Computed values

Task: estimate the HISS result for Ba3CaSr4Cd8 in R3m, no. 160 (remark: doubtful: it includes the strain energy of another functional's geometry).
Answer: energy of mixing from BaSrCd2 and CaSrCd2 in the R3m structure 3.514 meV/atom